We ran PBEsol on trigonal CdSnTe3Zn [No. 156] and found that its formation enthalpy is -0.20 eV atom⁻¹.

When LaAuGe [P63mc] is calculated with r2SCAN, the formation enthalpy is -0.98 eV atom⁻¹.